crystal & space group & case & functional & remark & result \\
\hline
surface reaction Ru(C$_2$H$_5$)* + H* = Ru* + C$_2$H$_6$* on the (0001) facet of Ru & - & - & r2SCAN+rVV10//rev-vdW-DF2 & the same calculation in rev-vdW-DF2 missed its lab check; only an estimate, as no saddle converged & activation barrier from the separately adsorbed reactants 0.89 eV \\
Si dangling bond (backed by one Ge, one O and one Si) with added O near the interface of HfO2/SiO2 on Si0.75Ge0.25(001) strained to Si & - & 0.6 Å into the Si0.75Ge0.25 from interface 1, the upper (001) face of Si0.75Ge0.25 against SiO2 & HISS & one site in one model; the site was built around H, so may be tight; a lower structure may be missing; the passivant also bonds to other atoms; the defect moves or rebonds away from this site; not checked against measurements & binding energy (positive if bound) relative to a free O atom (charge +1 before and after) 6.11 eV; binding energy (positive if bound) relative to a free O atom (Fermi level at the VBM of Si0.75Ge0.25) 6.11 eV \\
tungsten hemicarbide & P$\bar{3}$1m & Ag impurity, rich limits set by the pure elements or spontaneous vacancies, ignoring other compounds & PBEsol on r2SCAN geometries & the same calculation in r2SCAN missed its lab check & equilibrium activation energy of diffusion by W vacancies, from its most stable site (W-rich) 4.73 eV; equilibrium activation energy of diffusion by W vacancies, from its most stable site (C-rich) 4.63 eV \\
HfO2 & P42/nmc & As on O's site, in the growth that favours it most, with chemical potentials relative to the elements of -0.22 eV for As and -4.59 eV for O & r2SCAN with HSE06 band edges & not checked against measurements & formation energy with Fermi level at valence band top (charge +5) -11.88 eV; formation energy with Fermi level at valence band top (charge +3) -4.73 eV; formation energy with Fermi level at valence band top (charge +2) -1.51 eV; formation energy with Fermi level at valence band top (charge +1) 1.30 eV; formation energy with Fermi level at valence band top (charge 0) 5.37 eV; formation energy with Fermi level at valence band top (charge -1) 8.43 eV \\
Al$_5$W & P6$_3$22 & atomic site-swapping disorder, long-range order parameter 0.74, where 1 is ordered and 0 random, atoms at rest, averaged over directions & LDA + Kubo-Greenwood on PBEsol geometries & not checked against measurements & residual resistivity 175 μΩ cm \\
hafnon (hafnium(IV) silicate) & - & C at the O position (CO) & HSE06 & - & distance from the C atom to its nearest neighbour, O (charge +6) 1.22 Å; displacement of the C atom from the lattice site (charge +6) 1.96 Å; distance from the C atom to its nearest neighbour, O (charge +4) 1.13 Å; displacement of the C atom from the lattice site (charge +4) 1.00 Å; distance from the C atom to its nearest neighbour, Si (charge 0) 1.78 Å; displacement of the C atom from the lattice site (charge 0) 0.18 Å \\
Pca2_1 ZrO$_2$ (111) slab in vacuum (10 cation layers) & - & polar axis c, with 1 × (F⁻ added on the positive face and O replaced by F on the negative face) per 46 Å² cell & r2SCAN+rVV10 & not checked against measurements & mean cation Bader charge in cation layer 7 (counted from the polarization's positive face) 2.68 e; mean cation Bader charge in cation layer 8 (counted from the polarization's positive face) 2.68 e; mean cation Bader charge in cation layer 9 (counted from the polarization's positive face) 2.68 e; mean cation Bader charge in cation layer 10 (counted from the polarization's positive face) 2.66 e \\
the gas-phase ion-pair formation e⁻ + IrH2Cl → IrH2⁺ + Cl⁻ + e⁻ & - & - & CCSD(T)//ωB97X-D3(BJ) & not checked against measurements & thermochemical threshold energy at 0 K 8.64 eV \\
slab of hexagonal wurtzite Al$_{0.75}$Sc$_{0.25}$N(0001) in contact on both sides with the B-terminated surface of short-circuited ZrB$_2$(0001) electrodes & - & 8 cation planes thick, ordered alloy with zigzag chains of the rarer cation, AlB2-type ZrB2 strained to fit the film, abrupt single-domain model & LDA on r2SCAN+rVV10 geometries & the same calculation in r2SCAN+rVV10 missed its lab check; includes any change in the interface's bonding & change in the electron barrier on polarization switching (pointing away from the electrode minus toward it) -1.08 eV \\
amorphous indium gallium zinc oxide with an atomic ratio of In:Ga:Zn = 1:1:4 & - & Ga atom (bonded to 4 O at 1.81 to 1.91 Å), defect-free, quenched sample 2 & HSE06 on r2SCAN geometries & such values missed their lab check; a learned potential made the glass & quadrupole coupling C_Q of ⁷¹Ga 12.7 MHz \\
In-doped wurtzite AlN with In on 50% of cation sites & - & stress-free, one quasi-random Al24In24N48 cell, single domain & LDA & not checked against measurements & elastic constant C11 294 GPa; elastic constant C12 128 GPa; elastic constant C13 105 GPa; elastic constant C33 304 GPa; elastic constant C44 74 GPa \\
zinc blende GaN with Sc on 16.7% of the cation sites & - & stress-free, one quasi-random Ga40Sc8N48 cell & r2SCAN+rVV10 & - & volume per cation site 23.58 Å³ \\
bare NiSi(010), in the setting Pnma, whose b is the shortest axis & - & O atom (bonded to C, and to Si of the surface) of intact adsorbed acetone, coverage 0.89 per nm² & RPBE ΔSCF on r2SCAN+rVV10 geometries & not checked against measurements; the thin slab distorts; the surface is metastable, as it has a lower form & core-level O 1s binding-energy shift (relative to O bonded to C in gaseous acetone, after adding the adsorbate-free surface's work function) -2.29 eV \\
Si-substituted Pca2₁ HfO$_2$, 6.25% of cation sites & - & (111) film at +2% biaxial strain, one quasi-random Hf30Si2O64 cell, single domain, axis 1 the long one and 3 along the polarization as counted from fluorite & PBEsol & not checked against measurements; the polar phase is strongly distorted & piezoelectric constant d33,f of a clamped film (along its normal) 0.98 pm/V \\
gas-phase reaction SnH3Me → SnH2Me + H & - & - & a collision-limit estimate on ωB97M(2)//PBE0-D3(BJ) & not checked against measurements & log10 of an upper bound on the high-pressure rate constant in s⁻¹ (200 °C) -18.2; log10 of an upper bound on the high-pressure rate constant in s⁻¹ (300 °C) -12.0; log10 of an upper bound on the high-pressure rate constant in s⁻¹ (400 °C) -7.7 \\
amorphous Si3N4 with 4.3 NH2 and 4.3 NH per nm², carrying the product of Ru(dmbd)(CO)3 → Ru(dmbd)(CO)2* + CO & - & reaction Ru(dmbd)(CO)2* + H2 → Ru(dmbd)(CO)(H2)* + CO (with the co-reactant's H-H bond parted), 1.16 nm² cell, gas at 10 Pa & transition-state theory on optB88-vdW//r2SCAN+rVV10 & not checked against measurements; its edge-sharing tetrahedra may be unusually reactive; one patch of a glass that a learned potential made; the ligand could probably leave far faster unaided; the slab has a lower form; with estimated vibrations & log10 of the rate constant of the reaction from the adsorbed state in s⁻¹ (250 °C) -9.1 \\
methylated amorphous SiO2 (a model of SiOCH), with 2.8 Si-CH3 and 1.4 OH per nm², carrying the product of O-H* + RuCpEt(CO)2 → O-RuEt(CO)2* + CpH & - & H2 adsorbed, 1.45 nm² cell & HSE06-D3(BJ)//r2SCAN+rVV10 & not checked against measurements; one patch of a glass that a learned potential made; the adsorbed molecule has a nearly broken bond; the slab may have a lower form & molecular adsorption energy (negative if bound) -0.09 eV \\
amorphous In-Ga-Zn oxide (In:Ga:Zn = 2:1:1) & - & In atom (neighbours O at 2.01, 2.07, 2.12, 2.25 and 2.29 Å; nearest metal Zn at 3.10 Å; 1.98 Å from the defect) at an O vacancy (charge +1; the missing O was bonded to 3 In and 1 Ga; nearest metals In at 1.9 Å, In at 2.0 Å, Ga at 2.4 Å, In at 2.8 Å and Zn at 3.3 Å) & LAK on r2SCAN geometries & not checked against measurements; a learned potential made the glass; it may ionize in a larger cell; the isotropic part lacks core polarization; this form is never the stable one in HSE06 & isotropic ¹¹⁵In hyperfine coupling 209 MHz; principal ¹¹⁵In hyperfine value (smallest in size) 188 MHz; principal ¹¹⁵In hyperfine value (middle in size) 191 MHz; principal ¹¹⁵In hyperfine value (largest in size) 249 MHz \\
gas-phase dissociative electron attachment e⁻ + Rh(MeCp)(C4H6) → Rh(C4H6) + MeCp⁻ & - & ligand: butadiene & PBE0-D3(BJ)//ωB97X-D3(BJ) & not checked against measurements & thermochemical threshold energy at 0 K 2.74 eV \\
vanadium disilicide & P6$_2$22 & randomly distributed V vacancies, 3.2 per 100 lattice sites, or 10% of the V sites & PBEsol & - & density of states at the Fermi level 0.42 states/(eV atom) \\
the reaction CC(CF3)O* → CF3CO* + C* on Ir(211) & - & - & r2SCAN+rVV10//rev-vdW-DF2 & not checked against measurements & reaction energy (each species adsorbed separately) -0.30 eV \\
dinickel silicide(1 0 0) surface & Pnma & outer planes as cut: Ni/Ni/Ni/Ni at depths of 0.0/0.6/1.1/1.7 Å, axes: 5.0 × 3.7 × 7.0 Å & RPBE//rev-vdW-DF2 & not checked against measurements & surface energy (at mid-range chemical potentials) 2.33 J/m2 \\
amorphous Al2O3 with 7.2 OH per nm² & - & B atom (in B2H6; bonded to 4 H) of reacted B2H6 (rearranged), coverage 0.90 per nm² & r2SCAN ΔSCF on r2SCAN+rVV10 geometries & its lab check passed, but had no case like this; one small patch, and a learned potential made the glass; the surface is metastable, as it has a lower form; other products may be lower & core-level B 1s binding energy (from the vacuum level of the adsorbate-free surface, calibrated to one measured line) 193.59 eV \\
the aqueous reaction H2SO4 + Ti(OH)3(OTi(OH)3) → Ti(OH)3(OS(O)2(OH)) + Ti(OH)4 & - & undissociated molecules at 1 mol/L in pure water, no explicit solvent & DLPNO-CCSD(T)/CBS//B3LYP-D4 plus ωB97M-V/SMD solvation & checked against only a few measurements & Gibbs energy of reaction at 25 °C 1.2 kJ/mol \\